revPBE run on (100) orthorhombic HfTi3 surface in #44, 4.5 Å thick finished: electronic DOS in a window of about ±0.2 eV centered on the Fermi energy = 1.700 states/eV per atom
DFT-PBEsol run on gamma-HMnO2, Cl substituting for O (3-fold site), substitution level 1/16 finished: substitutional energy = 3.07 eV
DFT-PBEsol run on W5Mo in Cmmm, (010) surface, 9.0 Å film finished: vacuum work function = 4.94 eV
DFT-PBEsol run on (11-20) trigonal InGaAlSb3 surface in #156, 4.4 Å thick finished: VBM depth below vacuum = 4.95 eV
rev-vdW-DF2 run on In3GaSe3S, Pb substituting for In (next to 1 In, 1 S and 2 Se) in a sheet, 16.7% Pb-doped finished: vacuum work function = 4.74 eV
PBE+D3(BJ) run on monoclinic HfNbSe4 in #10 finished: formation energy per atom = -1.05 eV atom⁻¹
DFT-r2SCAN run on (010) monoclinic Ge2SeTe surface in #8, 6.1 Å thick finished: EA = 4.29 eV
DFT-PBE run on (0001) rhombohedral silver surface in #166, 14.2 Å thick (remark: doubtful: it includes the strain energy of another functional's geometry) finished: specific surface energy = 0.74 J m-2 [expt.: Ag (Fm-3m): mean surface energy 1.1 J/m² (solid-vapour, at the melting point)]
DFT-PBEsol run on (010) orthorhombic CoNiB2 surface in #38, 8.6 Å thick finished: average nearest-neighbor distance = 1.914 Å, slab thickness d between the centres of the outermost atoms = 7.097 Å, separation of the closest pair of atoms = 1.746 Å
DFT-PBE run on cubic Ti8Mn4Be3Os in #221 finished: electronic DOS in a window of about ±0.4 eV centered on the Fermi energy = 0.728 states/eV per atom
DFT-r2SCAN run on tetragonal Ba2Pd4BiAs3 in #107, Cu substituting for Pd, 12.5% Cu-doped finished: cell length a = 6.212 Å, lattice parameter c = 12.26 Å, mean dopant–neighbour distance over the 4 closest atoms = 2.563 Å, change in cell volume per atom = -0.659 %
HSE06@PBE run on KSb2 in C2/m finished: calculated direct gap Eg,dir = 1.186 eV
DFT-PBE run on monoclinic CuGaSSe in #9, Cd substituting for Cu, 12.5% Cd-doped, +0.75% (001) epitaxial strain ({001} in tetragonal indexing) finished: cell length a = 7.865 Å, b-axis lattice constant = 7.868 Å, lattice parameter c = 6.795 Å, mean dopant–neighbour distance over the 4 closest atoms = 2.596 Å, change in cell volume per atom = 2.737 %
HSE06@PBE run on monoclinic Sn3S2Se4 in #12 finished: calculated electronic band gap = 1.16 eV
DFT-r2SCAN run on AuIn2AgSn in Amm2 (remark: doubtful) finished: electronic DOS in a window of about ±0.4 eV centered on the Fermi energy = 0.359 states/eV per atom
DFT-PBEsol run on Sn2ZrPtS4Se4, neutral vacant Sn site in a sheet, 36 atoms/cell finished: VBM depth below vacuum = 5.77 eV
PBE+D3(BJ) run on Sn2S3Se in C2/m, sheet, 1 layer finished: hole effective mass (harmonic mean over directions) = 0.406 mₑ
PET-OMat-S (machine-learned potential) run on (010) monoclinic AlBN2 surface in #8, 4.1 Å thick finished: specific surface energy = 1.89 J m-2
MACE-MPA-0 (machine-learned potential) run on WTiSe4, sheet finished: formation energy per atom = -0.80 eV atom⁻¹
DFT-PBEsol run on Al4As3Sb in Cm, (010) surface, 4.1 Å film finished: VBM depth below vacuum = 5.51 eV
DFT-PBE run on (11-20) trigonal InAl2N3 surface in #156, 4.9 Å thick finished: EA = 4.22 eV
MACE-MPA-0+D3(BJ) (machine-learned potential) run on In2GaP2As in Imm2 finished: mean atomic volume = 24.9 A^3/atom
DFT-PBEsol run on tetragonal AgPt in #123 finished: incompressibility = 191 GPa
DFT-PBE run on monoclinic Ta3NbO10 in #6 finished: mean atomic volume = 17.8 A^3/atom
DFT-r2SCAN run on (110) tetragonal LaIrP surface in #109, 5.8 Å thick finished: vacuum work function = 3.21 eV
DFT-PBE run on orthorhombic HfZrSiN4 in #24 finished: mean atomic volume = 12.5 A^3/atom
MEAM (force field) run on tetragonal Pd2Ni3 in #139 (remark: without LO-TO splitting) finished: ω_max(Γ) = 282 cm^-1
DFT-PBEsol run on hexagonal Mg2In in #189, Au substituting for Mg (12-fold site), 8.33% Au-doped finished: electronic DOS in a window of about ±0.4 eV centered on the Fermi energy = 0.387 states/eV per atom
DFT-PBE run on B20 RuGe in P213 finished: cell length a = 4.888 Å, mass per unit volume = 9.878 g/cm^3, average nearest-neighbor distance = 2.470 Å, separation of the closest pair of atoms = 2.470 Å [expt.: a = 4.85 Å (cubic)]
PBE+D3 run on bismuth selenide, neutral vacant Se site (3-fold site) in a sheet, 35 atoms/cell finished: VBM depth below vacuum = 5.39 eV
PBE+D3(BJ) run on GeSSe in P3m1, P substituting for S (site 1 of 2), 5.56% P finished: cell length a = 3.502 Å, lattice parameter c = 11.65 Å, mean dopant–neighbour distance over the 3 closest atoms = 2.422 Å, change in cell volume per atom = -0.607 %
MACE-MPA-0 (machine-learned potential) run on (001) orthorhombic perovskite scandium aluminate surface, 9.8 Å thick finished: specific surface energy = 1.59 J m-2